{"compound": "Sr5Al6", "space_group": "P-6m2", "system": "neutral missing strontium atom (VSr) (5-fold site), 33-atom cell, Al-rich", "method": "r2SCAN", "formation energy [eV]": 1.8}
{"compound": "wolframite-type GaTaO4", "space_group": "P2/c", "system": "rhodium atom occupying a tantalum lattice site (RhTa), 1 in 4", "method": "PBEsol+SOC", "net spin moment of the cell [μB]": 1.973, "largest spin moment on one atom [μB]": 0.897, "largest orbital moment on one atom, in size [μB]": 0.043}
{"compound": "Mg5Pd", "space_group": "P4/mmm", "system": "neutral missing magnesium atom (VMg) (site 2 of 3), 24-atom cell, Pd-rich", "method": "PBEsol", "formation energy [eV]": 1.4}
{"compound": "melilite-type Ba2MgSi2O7", "method": "PBEsol", "formation energy [eV per atom]": -3.1}
{"compound": "AgAuSn", "space_group": "F-43m", "system": "(110) surface, 11.3 Å film", "method": "mBEEF", "remark": "doubtful", "density of states within about 0.2 eV of the Fermi level [states/eV per atom]": 0.459}
{"compound": "LiYS2", "space_group": "I41/amd", "system": "neutral yttrium-on-lithium antisite (YLi), 32-atom cell", "method": "MS-B86bl", "remark": "doubtful: the moment doesn't fit the electron count, so bands are partly filled on this k-mesh", "theoretical widest gap near the Fermi level [eV]": 1.747, "theoretical gap between filled and empty levels [eV]": 0.000}
{"compound": "Mg2Cd3S3Te2", "space_group": "Cm", "system": "neutral hydrogen interstitial (H_i), 30-atom cell, from the pure elements", "method": "PET-OMAD-S (machine-learned potential)", "formation energy [eV]": 0.7}
{"compound": "PtIn5", "space_group": "I4/mcm", "method": "PET-MAD-S 1.6 (machine-learned potential)", "volume [Å³ per atom]": 23}
{"compound": "Fe6CoPt2Ni", "space_group": "P4mm", "system": "copper atom occupying an iron lattice site (CuFe) (next to 4 Fe and 8 Pt), 16.7% Cu", "method": "OFR2", "density of states within about 0.4 eV of the Fermi level [states/eV per atom]": 0.718, "spin polarisation near the Fermi level [%]": -35.45, "net spin moment of the cell [μB]": 16.54, "largest spin moment on one atom [μB]": 2.955}
{"compound": "Au7Ag3", "space_group": "P-1", "system": "neutral Au vacancy (site 2 of 4), 30-atom cell, Ag-rich", "method": "r2SCAN", "formation energy [eV]": 0.7}
{"compound": "Pt3Sn2", "space_group": "Cmcm", "system": "neutral missing tin atom (VSn) (8-fold site), 30-atom cell, Pt-rich", "method": "PET-OMAD-S (machine-learned potential)", "formation energy [eV]": 1.6}
{"compound": "(001) Zr2Zn3 surface", "space_group": "Cmcm", "system": "6.3 Å film", "method": "HSE06", "density of states within about 0.2 eV of the Fermi level [states/eV per atom]": 0.795}
{"compound": "HfTi2GeO8", "space_group": "Cm", "system": "bismuth atom occupying a titanium lattice site (BiTi) (5-fold site), 1 in 6", "method": "DD-r2SCANH", "theoretical gap between filled and empty levels [eV]": 1.923, "net spin moment of the cell [μB]": 1, "largest spin moment on one atom [μB]": 0.239}
{"compound": "Ti8C5", "space_group": "R-3m", "system": "manganese atom occupying a titanium lattice site (MnTi) (3-fold site), 1 in 16", "method": "PBEsol", "substitution energy [eV]": 1.2}
{"compound": "(010) Rb4Hg2O surface", "space_group": "C2/m", "system": "8.5 Å film", "method": "LDA", "remark": "doubtful: the cells may differ in a second way, such as a distortion that only some of them made, so their differences needn't come from the stated change", "ionization potential [eV]": 2.1}
{"compound": "ScTiCu4Al2", "space_group": "I41/amd", "method": "PBEsol", "volume [Å³ per atom]": 14}
{"compound": "VSn3SSe7", "space_group": "Pm", "system": "two-dimensional crystal, 1 layer", "method": "HSE06+D3(BJ)", "theoretical band gap [eV]": 0.5}
{"compound": "Mg2LaInSi", "space_group": "I4mm", "method": "r2SCAN", "density of states within about 0.4 eV of the Fermi level [states/eV per atom]": 0.460}
{"compound": "Ga3AlAs3Sb", "space_group": "R3m", "method": "r2SCAN", "remark": "doubtful: the gap is so narrow that the bands may be inverted", "hole mass (harmonic mean over directions) [m_e]": 0.124}
{"compound": "CsCuCdSe2", "space_group": "Cmme", "method": "r2SCAN", "volume [Å³ per atom]": 30}
{"compound": "MnS2", "space_group": "P-3m1", "system": "two-dimensional crystal, 2 layers", "method": "r2SCAN+rVV10", "ionization potential [eV]": 6.0}
{"compound": "CaMgLa2", "space_group": "P4/mmm", "method": "r2SCAN+D3(BJ)-ATM", "volume [Å³ per atom]": 35}
{"compound": "NbMoN", "space_group": "P3m1", "method": "MACE-MPA-0 (machine-learned potential)", "shear modulus (Hill average) [GPa]": 31.66, "Young's modulus (Hill average) [GPa]": 91.21, "elastic constant C11 [GPa]": 364.1, "elastic constant C12 [GPa]": 158.7, "elastic constant C13 [GPa]": 220.5, "elastic constant C33 [GPa]": 400.6}
{"compound": "Mg3Y3Rh2Zn", "space_group": "P31m", "system": "neutral oxygen interstitial (O_i), 27-atom cell, from the pure elements", "method": "AM05", "remark": "doubtful: it includes the strain energy of another functional's geometry", "formation energy [eV]": -4.4}